When TaNbN in P31m is calculated with r2SCAN meta-GGA, the lattice constant a is 5.299 Å and the lattice constant c is 4.958 Å.